Rb2AgNbS4, thin (010)-oriented layer, ≈14 Å thick, S → O substitution at the outermost S sites
functional: HSE06 hybrid DFT
theoretical E_g (direct): 3.098 eV

Sn2Zr3Se8 (C2/m), (110) surface, 13.3 Å film
functional: HISS
theoretical E_g (direct): 1.563 eV